Calculated properties

At the RPBE at r2SCAN's lattice level, the boron–silicon complex (B_Si–Si_N) in beta-silicon nitride in P6₃/m (C1-symmetric defect with net charge +1) shows a mean distance from B to 3 N neighbours (for the defect's B) of 1.526 Å. At the PBEsol at r2SCAN's lattice level, the boron–fluorine complex (B_Ga–F_N) in gallium nitride (GaN) (Cs-symmetric defect, net charge +2) shows a mean distance from B to 3 N neighbours (for the defect's B) of 1.529 Å and a mean distance from F to 3 Ga neighbours (for the defect's F) of 2.102 Å.